Computed values

crystal & space group & system & functional & long-wave refractive index by independent particles & long-wave birefringence by independent particles \\
\hline
trigonal calcium zinc arsenide CaZn2As2 & #164 & gap: HSE06, wavelength: 589, thickness: 500 & r2SCAN+rVV10 with independent particles and HSE06's gap, at long wavelengths & 3.20 & 0.034 \\
tetragonal Ca3BN3 & #123 & gap: HSE06, wavelength: 589, thickness: 500 & r2SCAN with independent particles and HSE06's gap, at long wavelengths & 2.20 & 0.415 \\
tetragonal Cs3MgBrCl4 & #140 & gap: HSE06, wavelength: 589, thickness: 500 & r2SCAN+rVV10 with independent particles and HSE06's gap, at long wavelengths & 1.64 & 0.003 \\
orthorhombic NaVO2(OH)2 & #43 & gap: HSE06, wavelength: 589, thickness: 500 & r2SCAN with independent particles and HSE06's gap, at long wavelengths & 1.78 & 0.126 \\